Simulation summary

bare β-Si3N4(10-10), surface Si atom (bonded to 3 N, and to Cl of the adsorbate; 0.3 Å above the adsorbate-free surface's top heavy atom; one of 2 alike) beside intact adsorbed BCl3, coverage 0.76 per nm² by PBEsol ΔSCF on r2SCAN+rVV10 geometries (remark: its lab check passed, but had no case like this; at best metastable, as a reacted form is lower; a bond of the surface opens) -> BE(Si 2p3/2) relative to E_vac of the surface prior to adsorption (single-line experimental calibration) 108.60 eV, Si 2p3/2 chemical shift referenced to the substrate's own Si 2p3/2 line 1.32 eV
alpha-aluminium oxide, manganese at the aluminum position, charge +1, spin 3/2, about C3 symmetry, nucleus: Al with 6 O at 1.85 to 1.97 Å, 3.49 Å from the atom with the most spin, mean of 3 alike by DD-PBE0 on HSE06 geometries (remark: the sign means little, as η is near 1) -> ²⁷Al quadrupolar coupling constant 2.42 MHz
α-AlF3(01-12) at its fivefold site, ligand transfer F* + TiCl4 → Cl* + TiFCl3, which hands Cl to a top Al atom (originally bonded to 5 F; already with 1 Cl in place of as many F), 1.92 nm² cell by ωB97M-V//r2SCAN+rVV10 (remark: not checked against measurements; other bonds change too; the ligand ends on another atom) -> reaction energy ΔE = E(separated products) − E(separated reactants) 0.06 eV
bare Al(111) facet, reaction ZnEt2 → ZnEt* + Et* (dissociative adsorption), 1.10 nm² simulation cell by r2SCAN+rVV10 (remark: not checked against measurements) -> E_ads before reaction (negative = bound) -0.76 eV, energy of reaction, from isolated reactants to product -1.15 eV
reaction MoH* + H* → Mo* + H2* on Mo/Si-terminated tetragonal MoSi2(110) by harmonic transition-state theory on rev-vdW-DF2 (remark: this method missed its lab check on barriers) -> log10 of the forward reaction rate per site in s⁻¹ at unit coverages and 200 °C 9.0, log10 of the forward reaction rate per site in s⁻¹ at unit coverages and 300 °C 9.7, log10 of the forward reaction rate per site in s⁻¹ at unit coverages and 400 °C 10.2, log10 of the reverse reaction rate per site in s⁻¹ at unit coverages and 300 °C 11.7
hydroxylated (-111) face of monoclinic-phase ZrO2 bearing 4.5 bridging OH groups per square nanometer, surface O atom (bonded to 3 Zr, and to Zr of the adsorbate; 0.8 Å below the adsorbate-free surface's top heavy atom) beside the adsorbed product of the step O-Zr(C5H5)(NMe2)2* + O3 → O-Zr(C5H5)(NMe2)(NMeCH2-OOOH)* (earlier: ZrCp(NMe2)3 binds at O-H and loses NMe2 as HNMe2), at a coverage of 0.75/nm² by PBEsol ΔSCF on r2SCAN+rVV10 geometries (remark: its lab check passed, but had no case like this; the product may have lower forms) -> BE(O 1s) relative to E_vac of the surface prior to adsorption (single-line experimental calibration) 534.77 eV, O 1s chemical shift referenced to the substrate's own O 1s line -0.06 eV
amorphous oxide with a metal composition of In:Ga:Zn = 1:4:1, O atom (bonded to 2 Ga and 1 Zn; 2.85 Å from the defect) at interstitial H (charge +1; as a hydroxyl; nearest metals Ga at 2.4 Å, Ga at 2.4 Å, Ga at 2.8 Å, Zn at 2.9 Å and Ga at 3.0 Å) by r2SCAN meta-GGA (remark: not checked against measurements; a learned potential made the glass; without the cell's charged background, about 0.2 eV higher per unit of positive charge; with the core hole its sign may differ) -> initial-state O 1s core-level shift (CLS) from the mean O binding energy in the defect-free film -0.37 eV, defect-induced initial-state shift in the O 1s binding energy of the same atom -0.05 eV
antiferrodistortive strontium titanium oxide, osmium at the titanium position, total magnetic moment 0 μB for q = +4 and 1 μB for q = +3 by DD-r2SCAN (remark: the carrier changes its orbital on the way; depends on the cell's size; may include a distortion of the host itself; from an extrapolated curve; such barriers missed their lab check, and real ones can be far lower) -> classical thermal barrier for electron capture from the 1D configuration-coordinate model, starting charge state +4 1.45 eV